Simulation summary

Compound  Case  Theory  Shortest Mn-Si distance from the solute [Å]  Shortest Mn-Co distance from the solute [Å]  Bader charge of the Mn solute [e]  Hirshfeld magnetic moment of the Mn solute [μB]  Voronoi volume of the Mn solute [Å³]
Mn substitution for Co at the Σ11 (113)[1-10] symmetric tilt GB in fluorite CoSi2  ground-state solute position, one solute per 0.94 nm² of boundary  r2SCAN  2.32  2.64  0.22  1.78  11.8